{"compound": "amorphous InGaZnO4 of low density (5.24 g/cm³)", "system": "Ga atom (bonded to 4 O; 3.85 Å from the defect) at interstitial H (charge +1; as a hydroxyl; nearest metals Ga at 2.4 Å, In at 2.6 Å, Zn at 2.7 Å, Ga at 2.9 Å and Zn at 3.4 Å)", "method": "HSE06 on r2SCAN geometries", "remark": "such values missed their lab check; a learned potential made the glass", "gallium-71 quadrupolar coupling C_Q [MHz]": 14.7}
{"compound": "amorphous Ga2O3", "system": "Ga atom (bonded to 5 O at 1.84 to 2.03 Å), defect-free, quenched sample 6", "method": "r2SCAN", "remark": "such values missed their lab check; a learned potential made the glass; the sign means little, as η is near 1", "gallium-71 quadrupolar coupling C_Q [MHz]": -25.3, "EFG asymmetry parameter η": 0.93}
{"compound": "amorphous ternary oxide containing indium and gallium in a mole ratio of 1 to 5", "system": "Ga atom (bonded to 4 O; to 5 O without the defect; 2.53 Å from the defect) at an O vacancy (charge +2; the missing O was bonded to 3 Ga; nearest metals Ga at 1.8 Å, Ga at 2.3 Å, Ga at 2.4 Å, Ga at 2.5 Å and In at 3.5 Å)", "method": "LAK on r2SCAN geometries", "remark": "such values missed their lab check; a learned potential made the glass", "gallium-71 quadrupolar coupling C_Q [MHz]": -15.2}
{"compound": "amorphous In-Ga-Zn oxide (In:Ga:Zn = 1:4:1)", "system": "Ga atom (bonded to 4 O at 1.80 to 1.87 Å) (the lower in coupling of 2 such), defect-free, quenched sample 6", "method": "r2SCAN", "remark": "such values missed their lab check; a learned potential made the glass; the sign means little, as η is near 1", "gallium-71 quadrupolar coupling C_Q [MHz]": 15.9, "EFG asymmetry parameter η": 0.93}
{"compound": "amorphous ternary oxide containing indium and gallium in a mole ratio of 1 to 1", "system": "Ga atom (bonded to 5 O; to 4 O without the defect; 2.48 Å from the defect) at interstitial H (charge -1; as a hydroxyl; nearest metals Ga at 2.3 Å, Ga at 2.5 Å, In at 2.6 Å, Ga at 2.6 Å and In at 2.9 Å)", "method": "HSE06 on r2SCAN geometries", "remark": "such values missed their lab check; a learned potential made the glass; metals trap two of the electrons, and in HSE06 such forms are almost never as stable as charge +1; includes a lasting rearrangement of the glass", "gallium-71 quadrupolar coupling C_Q [MHz]": 22.8}
{"compound": "amorphous ternary oxide containing gallium and zinc in a mole ratio of 5 to 1", "system": "Ga atom (bonded to 4 O; to 5 O without the defect; 3.99 Å from the defect) at an O vacancy (charge +2; the missing O was bonded to 2 Ga and 1 Zn; nearest metals Ga at 1.6 Å, Ga at 2.4 Å, Zn at 2.8 Å, Ga at 3.4 Å and Ga at 3.6 Å)", "method": "HSE06 on r2SCAN geometries", "remark": "such values missed their lab check; a learned potential made the glass", "gallium-71 quadrupolar coupling C_Q [MHz]": 33.5}
{"compound": "amorphous In-Ga-Zn-O (In:Ga:Zn = 3:2:1)", "system": "Ga atom (bonded to 4 O at 1.81 to 1.88 Å) (the higher in coupling of 2 such), melt-quench model no. 4, without defects", "method": "r2SCAN", "remark": "such values missed their lab check; a learned potential made the glass", "gallium-71 quadrupolar coupling C_Q [MHz]": 12.7, "EFG asymmetry parameter η": 0.55}
{"compound": "amorphous ternary oxide containing indium and gallium in a mole ratio of 2 to 1", "system": "Ga atom (neighbours O at 1.83, 1.85 and 1.90 Å; H at 1.58 Å; nearest metal Ga at 3.01 Å; 1.58 Å from the defect) at an O vacancy holding two H (charge 0; as two H on metals; the missing O was bonded to 2 In and 2 Ga; nearest metals Ga at 2.0 Å, Ga at 2.0 Å, In at 2.6 Å, In at 2.6 Å and Ga at 3.5 Å)", "method": "LAK on r2SCAN geometries", "remark": "such values missed their lab check; a learned potential made the glass", "gallium-71 quadrupolar coupling C_Q [MHz]": 11.7, "EFG asymmetry parameter η": 0.76}
{"compound": "amorphous ternary oxide containing gallium and zinc in a mole ratio of 1 to 1", "system": "Ga atom (bonded to 4 O; 2.93 Å from the defect) at an O vacancy (charge +2; the missing O was bonded to 1 Ga and 2 Zn; nearest metals Ga at 2.3 Å, Zn at 2.4 Å, Zn at 2.9 Å, Ga at 2.9 Å and Ga at 3.1 Å)", "method": "LAK on r2SCAN geometries", "remark": "such values missed their lab check; a learned potential made the glass", "gallium-71 quadrupolar coupling C_Q [MHz]": 6.0}
{"compound": "amorphous In-Ga-Zn oxide (In:Ga:Zn = 1:3:2)", "system": "Ga atom (bonded to 4 O; 3.25 Å from the defect) (the 2nd highest in coupling of 3 such) at interstitial H (charge -1; as a hydroxyl; nearest metals Ga at 2.4 Å, Zn at 2.4 Å, In at 2.7 Å, Ga at 3.0 Å and Ga at 3.0 Å)", "method": "LAK on r2SCAN geometries", "remark": "such values missed their lab check; a learned potential made the glass; metals trap two of the electrons, and in HSE06 such forms are almost never as stable as charge +1", "gallium-71 quadrupolar coupling C_Q [MHz]": 14.5}
{"compound": "amorphous In-Ga-Zn-O (In:Ga:Zn = 2:1:3)", "system": "Ga atom (bonded to 4 O at 1.79 to 1.88 Å), melt-quench model no. 3, without defects", "method": "r2SCAN", "remark": "such values missed their lab check; a learned potential made the glass", "gallium-71 quadrupolar coupling C_Q [MHz]": -12.9, "EFG asymmetry parameter η": 0.89}
{"compound": "amorphous ternary oxide containing indium and gallium in a mole ratio of 3 to 1", "system": "Ga atom (bonded to 4 O; 3.20 Å from the defect) at an O vacancy holding one H (charge -1; as H on metal; the missing O was bonded to 3 In and 1 Ga; nearest metals Ga at 1.7 Å, In at 1.9 Å, In at 2.4 Å, In at 2.5 Å and In at 3.6 Å)", "method": "LAK on r2SCAN geometries", "remark": "such values missed their lab check; a learned potential made the glass; it may ionize in a larger cell; metals trap two of the electrons, and in HSE06 such forms are almost never as stable as charge +1; the sign means little, as η is near 1", "gallium-71 quadrupolar coupling C_Q [MHz]": -19.7}
{"compound": "amorphous ternary oxide containing gallium and zinc in a mole ratio of 2 to 1", "system": "Ga atom (bonded to 5 O; 3.52 Å from the defect) at an O vacancy holding one H (charge +1; as H on metal; the missing O was bonded to 2 Ga and 1 Zn; nearest metals Ga at 1.7 Å, Zn at 1.8 Å, Ga at 3.0 Å, Zn at 3.3 Å and Ga at 3.5 Å)", "method": "HSE06 on r2SCAN geometries", "remark": "such values missed their lab check; a learned potential made the glass", "gallium-71 quadrupolar coupling C_Q [MHz]": 16.1}
{"compound": "amorphous ternary oxide containing indium and gallium in a mole ratio of 1 to 2", "system": "Ga atom (neighbours O at 1.83, 1.84 and 1.87 Å; H at 1.62 Å; nearest metal Ga at 3.00 Å; 1.44 Å from the defect) at an O vacancy holding one H (charge -1; as H on metal; the missing O was bonded to 1 In and 3 Ga; nearest metals Ga at 1.4 Å, Ga at 2.0 Å, Ga at 2.3 Å, In at 3.1 Å and Ga at 3.3 Å)", "method": "r2SCAN", "remark": "such values missed their lab check; a learned potential made the glass; metals trap two of the electrons, and in HSE06 such forms are almost never as stable as charge +1", "gallium-71 quadrupolar coupling C_Q [MHz]": -20.3, "EFG asymmetry parameter η": 0.67}
{"compound": "amorphous In-Ga-Zn-O (In:Ga:Zn = 1:3:6)", "system": "Ga atom (bonded to 4 O; 2.67 Å from the defect) at interstitial H (charge -1; as H on metal; nearest metals Zn at 1.6 Å, In at 2.2 Å, Zn at 2.6 Å, Ga at 2.7 Å and Ga at 3.1 Å)", "method": "LAK on r2SCAN geometries", "remark": "such values missed their lab check; a learned potential made the glass; usually not the lowest form at this charge; includes a lasting rearrangement of the glass", "gallium-71 quadrupolar coupling C_Q [MHz]": -13.6}
{"compound": "amorphous ternary oxide containing gallium and zinc in a mole ratio of 1 to 5", "system": "Ga atom (bonded to 4 O; 3.79 Å from the defect) at an O vacancy holding two H (charge +2; as one H on metal and a hydroxyl; the missing O was bonded to 1 Ga and 3 Zn; nearest metals Ga at 1.7 Å, Zn at 2.1 Å, Zn at 2.1 Å, Zn at 2.3 Å and Zn at 3.4 Å)", "method": "LAK on r2SCAN geometries", "remark": "such values missed their lab check; a learned potential made the glass", "gallium-71 quadrupolar coupling C_Q [MHz]": 16.3}